Computed values

InGaZnO₄ quenched into the amorphous state at 270 K ps⁻¹, In atom (with a share of the trapped electrons; neighbours O at 2.10, 2.11, 2.12 and 2.51 Å; nearest metal Ga at 2.76 Å; 1.8 Å from the defect) at an O vacancy (charge 0; the missing O was bonded to 1 In, 1 Ga and 2 Zn; nearest metals Ga at 1.7 Å, In at 1.8 Å, Zn at 2.5 Å, Zn at 2.6 Å and Ga at 3.4 Å) by r2SCAN (remark: a learned potential made the glass) => gain of s electrons in the atom's sphere (relative to the same atom without the defect) 0.07